First-principles data

We ran r2SCAN+rVV10 on Sr2PtIn2As3 (space group P-6m2) and found that its calculated density is 6.49 g/cc, its cohesive energy Ec is 3.97 eV atom⁻¹ and its N(EF) is 0.32 per eV per atom.

When CsSbTe4 (space group C2/c) is calculated with r2SCAN+rVV10, the calculated density is 5.13 g/cc, the energy above the convex hull of competing phases is 99 meV per atom and the cohesive energy Ec is 2.60 eV atom⁻¹.

When CaBiTiNbO6 (space group R3) is calculated with r²SCAN, the calculated density is 6.66 g/cc, the energy above the convex hull of competing phases is 272 meV per atom, the cohesive energy Ec is 5.86 eV atom⁻¹ and the N(EF) is 0.26 per eV per atom.

We ran r²SCAN on Sc2InSe4 (scandium indium selenide) (space group Cmcm) and found that its calculated density is 5.19 g/cc, its energy above the convex hull of competing phases is 110 meV per atom, its cohesive energy Ec is 4.43 eV atom⁻¹ and its N(EF) is 0.29 per eV per atom.

We ran r²SCAN on Ti3MnFe8Ga4 intermetallic (space group P4mm) and found that its calculated density is 7.41 g/cc, its energy above the convex hull of competing phases is 107 meV per atom, its cohesive energy Ec is 4.27 eV atom⁻¹ and its N(EF) is 0.53 per eV per atom.

We ran r2SCAN+rVV10 on BaPbV2O7 (space group Pc) and found that its calculated density is 5.46 g/cc, its energy above the convex hull of competing phases is 9 meV per atom and its cohesive energy Ec is 5.84 eV atom⁻¹.

When ordered MnTe0.5S0.5 (space group Pmn2_1) is calculated with r2SCAN+rVV10, the calculated density is 4.45 g/cc, the energy above the convex hull of competing phases is 70 meV per atom and the cohesive energy Ec is 3.89 eV atom⁻¹.

When Nb5AlSb2 (niobium aluminum antimonide) (space group I4/mcm) is calculated with r2SCAN+rVV10, the calculated density is 8.37 g/cc, the energy above the convex hull of competing phases is 10 meV per atom, the cohesive energy Ec is 5.79 eV atom⁻¹ and the N(EF) is 0.44 per eV per atom.

When KSbSe2 (space group C2/c) is calculated with r²SCAN, the calculated density is 3.95 g/cc, the energy above the convex hull of competing phases is -22 meV per atom and the cohesive energy Ec is 2.94 eV atom⁻¹.

When Nb4SeS3 (space group P-6m2) is calculated with r²SCAN, the calculated density is 7.02 g/cc, the energy above the convex hull of competing phases is 129 meV per atom, the cohesive energy Ec is 5.61 eV atom⁻¹ and the N(EF) is 0.69 per eV per atom.

We ran r²SCAN on Ag2SrSiSe4 (space group I-42m) and found that its calculated density is 5.35 g/cc, its energy above the convex hull of competing phases is 6 meV per atom and its cohesive energy Ec is 3.66 eV atom⁻¹.

We ran r²SCAN on LuAlGeO5 (space group Pbam) and found that its calculated density is 7.13 g/cc, its energy above the convex hull of competing phases is -4 meV per atom and its cohesive energy Ec is 6.24 eV atom⁻¹.

When Lu3AsSeS (space group Imm2) is calculated with r²SCAN, the calculated density is 9.18 g/cc, the energy above the convex hull of competing phases is 14 meV per atom, the cohesive energy Ec is 5.44 eV atom⁻¹ and the N(EF) is 0.35 per eV per atom.

We ran HSE06 on Hg3CrMo2B6P12 (space group P-62m) and found that its calculated density is 6.11 g/cc and its energy above the convex hull of competing phases is 137 meV per atom.

We ran r²SCAN on Ba2MgSb2O8 (space group C2/m) and found that its calculated density is 5.46 g/cc, its energy above the convex hull of competing phases is 90 meV per atom and its cohesive energy Ec is 4.90 eV atom⁻¹.

We ran r2SCAN+rVV10 on LiMgAgSi (lithium magnesium silver silicide) (space group F-43m) and found that its calculated density is 4.45 g/cc, its cohesive energy Ec is 2.97 eV atom⁻¹ and its N(EF) is 0.115 per eV per atom.

We ran r²SCAN on HfSnO3 (hafnium tin oxide) (space group R-3c) (non-spin-polarized) and found that its calculated density is 8.40 g/cc and its cohesive energy Ec is 6.22 eV atom⁻¹.

When MgNiO2 (space group Imma) is calculated with r2SCAN+U, the calculated density is 5.20 g/cc and the energy above the convex hull of competing phases is -3 meV per atom.

We ran r²SCAN on VW2B6 (space group R-3m) and found that its calculated density is 10.29 g/cc, its energy above the convex hull of competing phases is 15 meV per atom, its cohesive energy Ec is 6.91 eV atom⁻¹ and its N(EF) is 0.32 per eV per atom.

When BaGe2PN5 (space group P2_12_12_1) is calculated with r2SCAN+rVV10, the calculated density is 5.24 g/cc, the energy above the convex hull of competing phases is 48 meV per atom and the cohesive energy Ec is 4.88 eV atom⁻¹.

When HfSnO4 (space group P-421m) is calculated with r²SCAN, the calculated density is 8.09 g/cc and the cohesive energy Ec is 6.28 eV atom⁻¹.

We ran r²SCAN on ScMg4Ag3In2 (space group P4/mmm) and found that its calculated density is 5.86 g/cc, its energy above the convex hull of competing phases is 39 meV per atom, its cohesive energy Ec is 2.69 eV atom⁻¹ and its N(EF) is 0.33 per eV per atom.

Experimentally, BiFeO3 (R3c) has a density of 8.31 g/cm³ (polycrystal, pycnometer). When BiFeO3 (bismuth iron oxide) (space group Pna2_1) is calculated with r2SCAN+U, the calculated density is 7.66 g/cc and the energy above the convex hull of competing phases is 8 meV per atom.

We ran r²SCAN on SmOs4B4 (samarium osmium boride) (space group P4_2/n) and found that its calculated density is 13.89 g/cc, its energy above the convex hull of competing phases is -27 meV per atom and its N(EF) is 0.73 per eV per atom.

When Ag3Ga3W2O12 (space group Ia-3d) is calculated with r2SCAN+U, the calculated density is 7.26 g/cc and the energy above the convex hull of competing phases is 97 meV per atom.

When Ag (Fm-3m) is measured, the cohesive energy is 284 kJ/mol (0 K). When Ag (phase not stated) is measured, the density is 10.5 g/cm³ (293 K, cubic). When 4H hexagonal Ag is calculated with r²SCAN, the calculated density is 10.35 g/cc, the energy above the convex hull of competing phases is 3 meV per atom, the cohesive energy Ec is 2.87 eV atom⁻¹ and the N(EF) is 0.26 per eV per atom.

When Sr6La2Al4O15 (space group Cmc21) is calculated with r²SCAN, the calculated density is 5.01 g/cc, the energy above the convex hull of competing phases is 32 meV per atom and the cohesive energy Ec is 6.09 eV atom⁻¹.

When BAs (F-43m) is measured, the density is 5.22 g/cm³. We ran r2SCAN+rVV10 on cubic BAs (space group F-43m) and found that its calculated density is 5.23 g/cc, its energy above the convex hull of competing phases is 7 meV per atom and its cohesive energy Ec is 4.80 eV atom⁻¹.

We ran r2SCAN+rVV10 on Ir15Bi12Sb5S16 (space group R3) and found that its calculated density is 11.43 g/cc, its energy above the convex hull of competing phases is 66 meV per atom and its cohesive energy Ec is 4.69 eV atom⁻¹.

When Sc2O2S (space group P-3m1) is calculated with r²SCAN, the calculated density is 3.77 g/cc.

We ran r²SCAN on WRe14Ru intermetallic (space group P-6m2) and found that its calculated density is 20.40 g/cc, its energy above the convex hull of competing phases is 33 meV per atom, its cohesive energy Ec is 7.48 eV atom⁻¹ and its N(EF) is 0.61 per eV per atom.

We ran r²SCAN on Au5InSi (gold indium silicide) (space group P4/mmm) and found that its calculated density is 14.75 g/cc, its energy above the convex hull of competing phases is 27 meV per atom, its cohesive energy Ec is 3.52 eV atom⁻¹ and its N(EF) is 0.29 per eV per atom.